Simulation summary

Crystal & Case & Functional & Remark & Result \\
\hline
Ti:HfO2 in the antipolar Pbca phase, 37.5 cation% Ti & relaxed lattice parameters and positions (zero stress), one Hf20Ti12O64 SQS, no configurational averaging & r2SCAN+rVV10 & - & cell volume normalized per cation site 30.93 Å3 \\
Lu-doped wurtzite Al0.67Sc0.33N with Lu on 4.17% of cation sites & fully relaxed, one Al30Sc16Lu2N48 SQS, lowest unconstrained polarization switching pathway found for 48 f.u. & r2SCAN+rVV10 & - & volume per cation site (TS) 23.65 Å3; axial ratio c/a at the transition state 1.509; calculated bandgap energy (at the transition state) 3.20 eV \\
Pca2₁ ZrO2 with La on 6.25% and W on 3.12% of the cation sites & relaxed lattice parameters and positions (zero stress), one Zr29La2WO64 SQS, no configurational averaging & r2SCAN+rVV10 & - & cell volume normalized per cation site 34.61 Å3; average anion off-centring along the polar direction, relative to the fluorite sites 0.278 Å \\
tetragonal P42/nmc ZrO2 with La substituting 12.5% of the cation sites and charge-compensating vacancies on 3.12% of the O sites & lattice-matched to the polar phase's (111) plane under 0% biaxial strain, own minimum-energy orientation, cation disorder from a single Zr28La4O62 SQS & r2SCAN+rVV10 & the tetragonal cell is distorted, and is tetragonal only on average & cell volume normalized per cation site 34.87 Å3; σ∥ (mean in-plane stress, tensile positive) 1.3 GPa \\
antipolar orthorhombic (Pbca) ZrO2 with Sr on 3.12% of the cation sites and compensating vacancies on 1.56% of the O sites & clamped to the polar phase's (001) plane at -3% biaxial strain, in its own lowest orientation, one quasi-random Zr31SrO63 cell & r2SCAN+rVV10 & - & cell volume normalized per cation site 33.49 Å3; σ∥ (mean in-plane stress, tensile positive) -3.7 GPa \\
La-doped wurtzite GaN with La on 16.7% of cation sites & (0001) film, +1% biaxial strain, Ga40La8N48 SQS cell, homogeneous polarization switching via the h-BN-like structure & r2SCAN+rVV10 & - & volume per cation site (TS) 25.84 Å3; axial ratio c/a at the transition state 1.593; calculated bandgap energy (at the transition state) 1.39 eV \\
polar orthorhombic Hf0.5Zr0.5O2 (space group 29) with a cation-site Ce fraction of 6.25% & (001) film, -2% biaxial strain, Hf15Zr15Ce2O64 SQS cell, homogeneous polarization switching via the tetragonal phase & r2SCAN+rVV10 & - & volume per cation site (TS) 33.10 Å3; calculated bandgap energy (at the transition state) 2.65 eV \\
hexagonal wurtzite Al0.75Sc0.25N having Zn on 6.25% of its cation sites and compensating vacancies on 2.08% of its N sites & fully relaxed, one Al33Sc12Zn3N47 SQS, lowest unconstrained polarization switching pathway found for 48 f.u. & r2SCAN+rVV10 & - & volume per cation site (TS) 22.89 Å3; axial ratio c/a at the transition state 1.524; calculated bandgap energy (at the transition state) 1.64 eV \\